Simulation summary

With GFN1-xTB (tight binding), we obtain for Pb3CdSe3Te (R3m) a shear modulus (Hill average) of 24.69 GPa, a Young's modulus (Hill average) of 66.60 GPa, an elastic constant C11 of 104.4 GPa, an elastic constant C12 of 52.67 GPa, an elastic constant C13 of 62.19 GPa and an elastic constant C33 of 97.01 GPa. Calculations on ordered Cd0.25Zn0.75Se0.25Te0.75 (R3m) with Stillinger-Weber (force field) yield a shear modulus (Hill average) of 25.20 GPa, a Young's modulus (Hill average) of 66.22 GPa, an elastic constant C11 of 102.1 GPa, an elastic constant C12 of 47.12 GPa, an elastic constant C13 of 36.85 GPa and an elastic constant C33 of 89.76 GPa.